Formula & Space group & System & Theory & Remark & Result \\
\hline
Ba$_{2}$NiGe & R3m & - & BEEF-vdW & - & density of states within about 0.2 eV of the Fermi level 0.840 states/eV per atom; mean Fermi velocity 2.466 10⁵ m/s \\
LaPt$_{3}$B & Pm$\bar{3}$m & - & r²SCAN & - & energy of formation -0.73 eV per atom \\
V$_{2}$CoC & R3m & - & PBEsol & - & net moment 0.09 μB per atom \\
MgRh$_{2}$O$_{6}$ & P$\bar{3}$1m & - & PBEsol & - & calculated band gap 0.00 eV \\
CdY2Ag & P4/mmm & +2.4% biaxial strain in the (001) plane, other dimensions held & HISS & - & lowest optical phonon at the zone centre (negative if imaginary) 64.82 cm⁻¹ \\
AgGa$_{2}$SbTe$_{2}$ & I$\bar{4}$m2 & on the lattice of AgGa2AsTe2 & HSE06 & - & calculated smallest direct gap 0.719 eV \\
La$_{2}$FeZnO$_{6}$ & R$\bar{3}$ & at 5 GPa & HSE06 & - & net moment 0.20 μB per atom \\
SrLaAg$_{2}$Ga$_{2}$ & P$\bar{3}$m1 & +2.4% uniaxial strain along [11-20] & HSE06 & - & volume 25.7 Å³ per atom \\
Cd$_{4}$Zn$_{2}$Se$_{5}$Te & P3m1 & at 0.5 GPa & r²SCAN & - & lowest optical phonon at the zone centre (negative if imaginary) 21.32 cm⁻¹ \\
Cs$_{2}$SnCl$_{4}$Br$_{2}$ & I4/mmm & - & LDA & without LO-TO splitting & top optical phonon 284 cm⁻¹ \\
MgCd$_{5}$S$_{4}$Te$_{2}$ & P1 & - & HSE06 & - & density 4.799 g/cm³; mean distance to the nearest neighbour 2.566 Å; lattice constant a 7.417 Å; lattice constant b 7.417 Å; lattice constant c 7.438 Å; mean distance from the Mg site to its 4 nearest neighbours 2.559 Å \\
In$_{4}$Al$_{2}$AsBi$_{5}$ & P3m1 & on the lattice of In4Al2AsSb5 & r²SCAN & - & mean distance to the nearest neighbour 2.705 Å; mean distance from the Bi site to its 4 nearest neighbours 2.773 Å \\